First-principles data

## wurtzite ZnO in P63mc, (10-10) surface, 11.2 Å film
HSE06@PBE results
electron affinity: 4.77 eV
lab value: electron affinity = 4.6 eV (single crystal, (10-10) face, sputtered and annealed, extrapolated to time zero after annealing, ARUPS)

## TiVGe2Si2 in F222
r2SCAN results
volume: 14.2 Å3/atom

## trigonal PdNiBi2 in P-3m1, No. 164
MACE-MPA-0 (machine-learned potential) results
lowest q = 0 optical phonon frequency ν_opt (minus sign if imaginary): 77.40 cm⁻¹

## monoclinic Au3Cd2(001) surface in C2/m, No. 12, 9.5 Å film
PBEsol results
density of states within about 0.2 eV of the Fermi energy: 0.305 states/eV per atom

## cubic CsKAgInCl6 in F-43m, No. 216
WC results
CBM effective mass: 0.26 m0

## alpha-TiCl3, 2D sheet, 2 layers
PBE+D3(BJ) results
vacuum work function: 5.22 eV

## orthorhombic ordered Zr0.5Ti0.5O2(100) surface in Pmn21, No. 31, 5.9 Å film
MACE-MPA-0 (machine-learned potential) results
surface energy σ: 0.37 J m-2

## GeSi2 in P-3m1, Ga substituting for Si (next to 1 Ge and 3 Si), under -1.2% of biaxial strain in the (0001) plane ({111} on the underlying cubic axes), 1 in 36
PBE results
calculated HOMO-LUMO gap: 0.000 eV

## L10 NiFe(110) surface, 8.7 Å film
PBEsol results
surface energy σ: 2.74 J m-2

## monoclinic ordered AlP0.5Sb0.5 in Cm, No. 8
PBE results
G_VRH: 35.68 GPa
modulus of elasticity (Hill average): 89.64 GPa

## α-Bi(11-20) surface, 13.8 Å film
PBE results
nearest-neighbor distance averaged over all atoms: 3.058 Å
extent of the slab's atomic coordinates along the surface normal: 11.29 Å
shortest interatomic distance: 3.052 Å

## monoclinic CoNiB2 in C2/m, No. 12, copper replacing nickel (Cu_Ni), 1 in 6
PBEsol results
ΔE_sub: 1.24 eV

## GaAlWO6 in P-421m, (100) surface, 6.9 Å film
PBE results
surface energy σ: 0.98 J m-2

## dhcp Al in P63/mmc, neutral Al vacancy (site 1 of 2), 48-atom cell
PBEsol+D3(BJ) results
remark: doubtful
density of states within about 0.4 eV of the Fermi energy: 0.424 states/eV per atom

## MnCoSb4 in P2/m, Fe substituting for Co, 1 in 4
PBE results
a-axis lattice constant: 5.766 Å
lattice parameter b: 3.365 Å
c lattice constant: 6.580 Å
avg. dopant–NN distance (6 neighbors): 2.566 Å
atomic volume change ΔΩ/Ω0: -0.092 %

## monoclinic BaThTe4(110) surface in C2/m, No. 12, 11.4 Å film
r2SCAN results
electron affinity: 3.57 eV

## CuAl6 in C2/m
PBEsol results
density of states within about 0.4 eV of the Fermi energy: 0.396 states/eV per atom

## CoFe in Cmmm
LDA (VWN) results
magnetic moment: 2.10 Bohr magnetons per atom
lab value: CoFe (CuZn type, Pm-3m): saturation moment per atom = 2.35 μB (0 K, ordered state)

## tetragonal Fe3Co2Ni(110) surface in P4/mmm, No. 123, 4.1 Å film
MEAM (force field) results
surface energy σ: 2.09 J m-2

## YScInN3 in C2/m, (100) surface, 9.8 Å film
PBEsol results
valence band maximum below the vacuum level: 3.29 eV

## monoclinic PdTaNbS6 in Cm, No. 8
LDA results
volume: 18.0 Å3/atom

## rhombohedral Hf4CN3(11-20) surface in R-3m, No. 166, 4.8 Å film
r2SCAN results
remark: doubtful: it includes the strain energy of another functional's geometry
surface energy σ: 3.37 J m-2

## trigonal ordered Sc0.5Al0.5N(11-20) surface in P3m1, No. 156, 10.0 Å film
PBE results
surface energy σ: 1.37 J m-2

## WSeS in C2/m, P substituting for S (site 1 of 2), 1 in 8
PET-OMat-S+D3(BJ) (machine-learned potential) results
ΔE_sub: 1.47 eV